Computed values

We ran r2SCAN+rVV10 on Pbcn-Hf₀.₅Zr₀.₅O₂ containing 3.12 at.% Ta (cation basis) and 1.56 at.% N (anion basis) (zero external stress, random alloy modelled by one Zr₁₆Hf₁₅TaO₆₃N SQS) (remark: not checked against measurements) and found that its energy relative to the polar Pca21 phase is 83.5 meV per formula unit. We ran HSE06 on r2SCAN geometries on an O atom (bonded to 4 In; 3.99 Å from the defect) at interstitial H (charge +1; as a hydroxyl; nearest metals In at 2.5 Å, In at 2.8 Å, In at 2.9 Å, In at 3.1 Å and In at 3.1 Å) in amorphous In-Ga-Zn oxide (In:Ga:Zn = 3:1:1) (remark: such values missed their lab check; a learned potential made the glass) and found that its quadrupole coupling C_Q of ¹⁷O is 2.18 MHz. When interstitial Fe in diamond cubic Si [Fd-3m] (charge 0, spin 1, about Td symmetry, nucleus: Si with 4 Si at 2.34 to 2.36 Å, 4.74 Å from the atom with the most spin, mean of 4 alike) is calculated with PBEsol on HSE06 geometries, the net spin on the atom (in its Voronoi cell) is 0.003 electrons. When the perfect screw dislocation in AlSb [F-43m] (Burgers vector 1/2⟨110⟩, line along ⟨110⟩, core structure: glide set, reconstructed with a double period, dipole array with cores 21 Å apart) is calculated with DFT (r2SCAN) (remark: not checked against measurements), the shortest Al-Sb bond (at the core) is 2.62 Å, the longest Al-Sb bond (at the core) is 2.82 Å, the Sb-Sb bond length (at the core) is 3.00 Å and the Al-Al bond length (at the core) is 2.72 Å. When an O atom (neighbours Zn at 1.87 Å (which has 3 O), Zn at 2.06 Å (5 O), In at 2.09 Å (5 O), Zn at 2.13 Å (5 O); 2.45 Å from the defect) at an O vacancy (charge +2; the missing O was bonded to 1 In and 3 Zn; nearest metals Zn at 2.0 Å, Zn at 2.3 Å, In at 2.6 Å, Zn at 2.7 Å and Zn at 3.3 Å) in amorphous In-Zn oxide (In:Zn = 1:3) is calculated with LAK on r2SCAN geometries (remark: such values missed their lab check; a learned potential made the glass; the sign means little, as η is near 1), the quadrupole coupling C_Q of ¹⁷O is 2.25 MHz and the field-gradient asymmetry η is 0.89. We ran rev-vdW-DF2 on CH₃CHC adsorbed at the Ru/Si-terminated (110) face of CsCl-type RuSi and found that its shortest bond from adsorbate C to surface Si is 1.84 Å, its shortest bond from adsorbate C to surface Ru is 2.07 Å, its longest C-C bond length within the adsorbate is 1.51 Å and its C-H bond length within the adsorbate is 1.10 Å. When cyclo[C(CCHO)CCHCHCH]_ads → cyclo[C(CCO)CCHCHCH]_ads + H_ads at the rhodium (211) surface is calculated with optB88-vdW//rev-vdW-DF2 (remark: not checked against measurements), the reaction energy (each species adsorbed separately) is -0.02 eV. When H replacing O (H_O) in beta-Ga₂O₃ [No. 12] (threefold-coordinated O site (two tetrahedral Ga neighbors), +1 charge state) is calculated with DFT (r2SCAN), the on-site force constant of H (softest direction) is 2.2 eV/Å², the on-site force constant of H (intermediate direction) is 4.2 eV/Å² and the on-site force constant of H (stiffest direction) is 8.3 eV/Å². We ran ωB97M-V//ωB97X-D3(BJ) on WCl₆ + (CH₃)₂NNH₂ → W(CH₃N(CH₃)NH)Cl₅ + HCl (protonolysis, gas phase) and found that its Eckart tunneling factor at the highest transition state (100 °C) is 1, its Eckart tunneling factor at the highest transition state (200 °C) is 1, its Eckart tunneling factor at the highest transition state (300 °C) is 1 and its Eckart tunneling factor at the highest transition state (400 °C) is 1. When interstitial H (charge 0; as H on metal; nearest metals Zn at 1.7 Å, In at 1.9 Å, In at 2.8 Å, Zn at 2.9 Å and Zn at 3.0 Å) in amorphous oxide with a metal composition of In:Ga:Zn = 3:1:2 is calculated with HSE06 on r2SCAN geometries (remark: not checked against measurements; a learned potential made the glass; the structure isn't a minimum in HSE06; this form is never the stable one in HSE06), the standard deviation of the whole ESR pattern from In, Ga and H hyperfine splittings is 20.8 mT, the standard deviation of the whole ESR pattern from In, Ga and H hyperfine splittings (without the nucleus that adds most) is 16.3 mT and the participation ratio of the spin (as a share of a cell of about 170 atoms) is 0.050. When the gas-phase reaction In(NEt2)3 → In(NEt2)2 + NEt2 is calculated with a collision-limit estimate on r2SCAN-D4//PBE0-D3(BJ) (remark: not checked against measurements), the log10 of an upper bound on the high-pressure rate constant in s⁻¹ (200 °C) is 0.1, the log10 of an upper bound on the high-pressure rate constant in s⁻¹ (300 °C) is 3.7 and the log10 of an upper bound on the high-pressure rate constant in s⁻¹ (400 °C) is 6.3. We ran rev-vdW-DF2//r2SCAN+rVV10 on Al(NMe2)3 adsorbed on bare Ge(100), with buckled dimers (p(2×2)) (molecularly adsorbed at 0.78 per nm²) (remark: the same calculation in r2SCAN+rVV10 missed its lab check; counts from the monomer, though the vapour can be largely dimers) and found that its adsorption energy (negative if bound) is -2.22 eV. When the reaction O-H* + HfCp(NMe2)3 → O-Hf(C5H5)(NMe2)2* + HNMe2 (HfCp(NMe2)3 = (cyclopentadienyl)tris(dimethylamido)hafnium) on amorphous TiO2 with 4.1 OH per nm² (1.46 nm² cell, gas at 10 Pa) is calculated with transition-state theory on optB88-vdW//r2SCAN+rVV10 (remark: not checked against measurements; an upper limit; one patch of a glass that a learned potential made), the Arrhenius activation energy of desorption of the gaseous product (250 °C) is 1.38 eV and the log10 of the rate constant of desorption of the gaseous product in s⁻¹ (250 °C) is 5.0. When the reaction Al(acac)(CH3)2* → Al(CH3)2* + acac* on Al/Co-terminated CoAl(110) (acac: acetylacetonate) is calculated with RPBE//rev-vdW-DF2 (remark: the program warned about an electronic state; only an estimate, as no saddle converged), the energy of the transition state relative to the gas-phase reactant is 1.36 eV. When the unimolecular decomposition of ClO₂(g) to ClO(g) and O(g) is calculated with CCSD(T)//ωB97X-D3(BJ) (remark: not checked against measurements), the bond dissociation energy at 0 K is 2.42 eV. When an Al atom (in AlCl2; bonded to 2 Cl, and to 2 O of the surface) of reacted AlCl3 (split into AlCl2 (on O) and Cl (on Mo)) on 0.5 ML O(3-fold hollow)/Mo(110)-(2×1) (0.89 nm⁻² coverage) is calculated with RPBE ΔSCF on r2SCAN+rVV10 geometries (remark: not checked against measurements; other products may be lower), the core-level Al 2p3/2 binding-energy shift (relative to Al bonded to 3 Cl in gaseous AlCl3, after adding the adsorbate-free surface's work function) is -2.87 eV.